Calculated properties

Q: What does DD-r2SCAN give for a missing Al atom (V$_{Al}$) in α-alumina (R$\bar{3}$c, #167) (in its lowest form at each charge) (remark: the supercell may bias an open shell's anisotropy; not checked against measurements)?
A: The dΔE_f/dε for (001) in-plane biaxial strain (positive in tension), q = -2, ε$_F$ = 0 at the VBM is -241 meV/%, the dE_f/dε for uniaxial stress ∥ [100] (ε > 0 in tension, q = -2, E$_F$ = E$_{VBM}$, min. over orientations) is -97 meV/% and the upper limit over orientations of the formation energy vs. tensile strain slope, uniaxial stress along [100], charge -2, Fermi energy at the valence band edge is -73 meV/%.